Q: What does r2SCAN+U give for Ti₂O₃F [Pmn2₁]?
A: The intraband plasma frequency is 1.57 eV, the Fermi-surface rms average of v_F is 2.11 ×10⁵ m/s, the electrical resistivity times electron MFP is 42.2 ×10⁻¹⁶ Ω m², the smallest intraband plasma frequency is 0.15 eV, the maximum plasma energy ħω_p is 2.69 eV and the ρ_0λ along the best axis is 14.4 ×10⁻¹⁶ Ω m².

Q: What does DFT-r2SCAN give for BiGaPt₂Hf₂ [I4̄2d]?
A: The r2SCAN gap without SOC is 0.95 eV.

Task: estimate the DFT-r2SCAN result for Pt5Cu4Zn [P4/mmm].
Answer: K_0 211 GPa

Q: What does r2SCAN+U give for Mn₅Sr₅O₁₃ [P4/m]?
A: The conduction-band density-of-states effective mass is 2.4 mₑ, the effective density of states in the conduction band at 300 K is 9.5e+19 cm⁻³, the gap to the next-higher conduction band in the same spin channel is 0.38 eV, the effective mass (holes) is 2.5 mₑ, the hole density-of-states effective mass is 4.8 mₑ and the effective density of states at the valence band edge at 300 K is 2.7e+20 cm⁻³.

Task: estimate the DFT-r2SCAN result for PtV₃C [Pm3̄m].
Answer: C11 462 GPa, C12 107 GPa and C44 119 GPa

Task: estimate the DFT-r2SCAN result for LiBaGe2 [Pnma].
Answer: average interband dielectric loss factor ε″ over the 800–2500 nm band 6.5

Task: estimate the DFT-r2SCAN result for IrSr₆Ba [C2/c].
Answer: K_0 12 GPa

Task: estimate the DFT-HSE06 result for MnAg₂CsCl₆ [P1̄].
Answer: theoretical band gap 0.09 eV

Q: What does DFT-r2SCAN give for Pt5InSb [P4/mmm]?
A: The K_0 is 195 GPa.

Q: What does r2SCAN+rVV10 give for C₄H₁₀Cl₂NOP [P2₁/c]?
A: The carbon 2p occupation number per atom is 3.2, the carbon 2p band centre (filled states only, valence band top at zero) is -3.70 eV, the hydrogen 1s occupation number per atom is 0.7, the hydrogen 1s band centre (filled states only, valence band top at zero) is -4.90 eV, the phosphorus 3p occupation number per atom is 1.4 and the phosphorus 3p band centre (filled states only, valence band top at zero) is -5.56 eV.

Q: What does r2SCAN+rVV10 give for ordered CdTe₀.₂S₀.₈ [P3m1]?
A: The energy above hull (E_hull) is 31 meV atom⁻¹, the E_coh is 2.85 eV/atom, the calculated density is 5.07 g/cm3 and the E_form (SOC) is -0.698 eV/atom.

Task: estimate the r2SCAN+U result for MnZn₂O₄ [P4₃22].
Answer: electron band mass 5.10 mₑ

Q: What does r2SCAN+rVV10 give for CsFe₄HC₁₃O₁₃ [Cc]?
A: The C46 is 0.6 GPa.

Q: What does DFT-HSE06 give for C₂₂H₁₀F₆ [P2₁/c]?
A: The theoretical min. direct gap is 3.11 eV and the theoretical fundamental gap including spin–orbit effects is 3.11 eV.

Q: What does DFT-r2SCAN give for Sc6Mg2C [Fm-3m]?
A: The D(E_F) is 0.88 per eV per atom.

Q: What does DFT-r2SCAN give for W3Ru3Ir2 [Pmmm]?
A: The average W Bader charge is 0.88 e, the average Ru Bader charge is -0.24 e and the average Ir Bader charge is -0.95 e.

Task: estimate the r2SCAN shifted to the HSE06 gap with spin–orbit coupling result for U₃PbRb₄S₁₂ [Im3̄m].
Answer: refractive index extrapolated to infinite wavelength 3.22, high-frequency dielectric constant ε_∞ 10.4, refractive index at 589 nm 2.78, E_onset (direct absorption, α = 1/μm) 0.97 eV, theoretical onset energy in excess of the band gap E_g 0.01 eV and E_onset (direct absorption, α = 10/μm) 1.09 eV

Task: estimate the DFT-r2SCAN result for AuCu₃Sc₂ [P4mm].
Answer: interband contribution to ε_2 at 0.5 eV 21, interband contribution to ε_2 at 0.75 eV 11, interband contribution to ε_2 at 1 eV 11, interband contribution to ε_2 at 1.25 eV 17, interband contribution to ε_2 at 1.5 eV 15 and interband contribution to ε_2 at 2 eV 15

Q: What does DFT-r2SCAN give for Rh₃Si [Pnma]?
A: The volume per atom is 13.3 Å^3/atom.

Task: estimate the r2SCAN+U result for V₁₂Ag₅O₃₂ [Cm].
Answer: silver 4d occupation number per atom 9.8, centre of gravity of the occupied Ag 4d states with respect to the Fermi energy -2.20 eV, vanadium 3d occupation number per atom 2.9, centre of gravity of the occupied V 3d states with respect to the Fermi energy -5.04 eV, oxygen 2p occupation number per atom 4.8 and centre of gravity of the occupied O 2p states with respect to the Fermi energy -4.38 eV

Q: What does DFT-r2SCAN give for Y4Ni3Al16 [P4/mmm]?
A: The ΔH_f is -0.51 eV/atom.

Task: estimate the DFT-HSE06 result for FeNaF₆ [P4₂nm].
Answer: largest absolute integrated magnetization in any Fe atomic sphere 2.54 μB

Task: estimate the DFT-r2SCAN result for Sc₂SiP [Cmcm].
Answer: nearest-neighbour spacing d(Si–Si) 2.46 Å and distance between the nearest scandium and phosphorus atoms 2.53 Å

Task: estimate the DFT-r2SCAN result for Ni₃Y₃Si [C2/m].
Answer: average Bader volume of Y 16.7 Å3, average Bader volume of Ni 21.7 Å3 and average Bader volume of Si 18.6 Å3

Task: estimate the r2SCAN+rVV10 result for ZrBa₂Se₄ [P2₁/m].
Answer: volume per atom 33.2 Å^3/atom

Task: estimate the DFT-r2SCAN result for PdIrZrMg [F4̄3m].
Answer: theoretical band gap 0.00 eV

Q: What does DFT-r2SCAN give for Sn₂GaSc₈ [C2/m]?
A: The average Bader volume of Sc is 16.9 Å3, the average Bader volume of Ga is 38.2 Å3 and the average Bader volume of Sn is 41.1 Å3.

Task: estimate the DFT-r2SCAN result for Ti₂CaO₅ [Cmcm].
Answer: electric field gradient V_zz at Ca 2.82 ×10²¹ V/m², Ca-site field-gradient asymmetry parameter 0.50, magnitude of C_Q(Ca) 2.79 MHz, highest nuclear quadrupole resonance frequency of calcium 0.582 MHz, electric field gradient V_zz at Ti 2.20 ×10²¹ V/m² and Ti-site field-gradient asymmetry parameter 0.81

Q: What does DFT-r2SCAN give for ScZr2NiCu2Ga3 [Amm2]?
A: The K_0 is 131 GPa.

Q: What does DFT-HSE06 give for BiInBa₃ [C2/m]?
A: The theoretical band gap is 0.00 eV.

Q: What does DFT-r2SCAN give for Pd₄Ni₃Fe₂ [C2/m]?
A: The electric field gradient V_zz at Fe is 1.44 ×10²¹ V/m² and the Fe-site field-gradient asymmetry parameter is 0.53.

Q: What does DFT-r2SCAN give for InScO [R3̄m]?
A: The absorption cross section per unit volume of a small sphere in water from 400 to 700 nm is 17 μm²/μm³ and the absorption cross section per unit volume of a small sphere in water from 700 to 1350 nm is 4.7 μm²/μm³.